Relaxed structures from a DFT study of the reaction H2S(g) → SH* + H* (dissociative adsorption; SH goes to the In atom and H to the P atom) at two bonded surface atoms (bare In and bare P) on clean InP(111)A-2×2

They can include metastable forms and reference structures, such as a clean host or a free molecule. Learned potentials proposed many of the starting structures, and made any amorphous part.

A slab (H11In45P48S), relaxed in r2SCAN+rVV10 with the first 33 atoms held:
105
Lattice="14.4172 0 0 7.2086 12.4857 0 0 0 27.5" pbc="T T F"
H 7.209 0 6
H 3.604 2.081 6
H 10.813 2.081 6
H 14.417 4.162 6
H 3.604 6.243 6
H 10.813 6.243 6
H 7.209 8.324 6
H 10.813 10.405 6
H 18.022 10.405 6
P 0 0 7.43
P 7.209 0 7.43
P 3.604 2.081 7.43
P 10.813 2.081 7.43
P 7.209 4.162 7.43
P 14.417 4.162 7.43
P 3.604 6.243 7.43
P 10.813 6.243 7.43
P 7.209 8.324 7.43
P 14.417 8.324 7.43
P 10.813 10.405 7.43
P 18.022 10.405 7.43
In 2.403 0 8.28
In 9.611 0 8.28
In 6.007 2.081 8.28
In 13.216 2.081 8.28
In 2.403 4.162 8.28
In 9.611 4.162 8.28
In 6.007 6.243 8.28
In 13.216 6.243 8.28
In 9.611 8.324 8.28
In 16.82 8.324 8.28
In 6.007 10.405 8.28
In 13.216 10.405 8.28
P 2.46 0.001 10.836
P 9.608 0.002 10.8
P 5.973 2.035 10.834
P 13.187 2.133 10.835
P 9.669 4.162 10.834
P 16.819 4.164 10.798
P 13.184 6.193 10.835
P 5.977 6.296 10.837
P 9.608 8.327 10.799
P 16.876 8.326 10.835
P 20.392 10.359 10.835
P 13.185 10.456 10.836
In 12.035 0.004 11.634
In 1.19 2.063 11.635
In 8.394 2.102 11.63
In 4.827 4.165 11.633
In 8.399 6.224 11.629
In 15.606 6.264 11.63
In 12.035 8.324 11.631
In 8.395 10.426 11.631
In 15.606 10.386 11.633
In 4.805 0.001 11.815
In 12.014 4.162 11.816
In 19.221 8.326 11.815
P 12.001 0.004 14.19
P 8.418 2.073 14.182
P 15.619 2.095 14.191
P 4.791 4.162 14.189
P 15.621 6.231 14.182
P 8.416 6.251 14.184
P 12.003 8.322 14.187
P 8.414 10.399 14.185
P 15.623 10.417 14.19
P 4.806 0.002 14.34
P 12.013 4.163 14.339
P 4.806 8.326 14.341
In 14.415 0.004 15.01
In 7.207 4.159 15.003
In 14.419 8.322 15.002
In 7.254 0.007 15.134
In 10.791 2.047 15.144
In 3.577 2.119 15.135
In 14.455 4.164 15.146
In 17.994 6.208 15.13
In 10.79 6.279 15.135
In 7.256 8.323 15.129
In 10.79 10.366 15.126
In 18 10.445 15.134
P 7.202 4.162 17.605
P 14.417 8.327 17.604
P 7.209 12.484 17.607
P 7.51 0.002 17.721
P 10.651 1.824 17.71
P 3.448 2.329 17.725
P 14.718 4.173 17.713
P 17.869 5.982 17.718
P 10.66 6.505 17.721
P 7.517 8.315 17.715
P 10.664 10.132 17.712
P 17.881 10.662 17.725
In 5.914 1.923 17.783
In 9.787 4.162 17.783
In 13.123 6.087 17.784
In 5.913 6.401 17.779
In 17.002 8.323 17.786
In 5.928 10.239 17.773
In 13.126 10.561 17.776
In 9.793 12.47 17.773
In 13.12 2.244 17.912
H 12.777 0.735 20.703
H 14.503 1.628 20.747
S 13.214 2.003 20.797
